Simulation summary

orthorhombic CuPSe (Pnma) by r2SCAN => volume 19.3 Å³ per atom